{"compound": "beta-NaS", "space_group": "P63/mmc", "system": "+2% biaxial strain in the (0001) plane", "method": "PBE+D3(BJ)", "remark": "doubtful", "hole effective mass mh* harmonically averaged over directions [m0]": 0.969}
{"compound": "IIn2Sb", "system": "free-standing 2D crystal", "method": "r²SCAN", "hole effective mass mh* harmonically averaged over directions [m0]": 0.171}